Computed values

At the LDA level, MnMg₃O₄ (space group No. 221) shows a total magnetic moment per atom of 0.0 Bohr magnetons per atom.